DFT results

SevenNet-l3i5 (machine-learned potential) predicts that YZn2Ga2 (I4/mmm) has a c44 of 3.43 GPa, a Hill-averaged Poisson ratio of 0.449, a polycrystalline P-wave velocity of 3.789 km/s, a polycrystalline transverse sound velocity of 1.148 km/s and a θ_D from the mean sound velocity of 147.0 K.
GGA-PBEsol gives Ir4Fe (R-3m) a compression modulus of 332 GPa.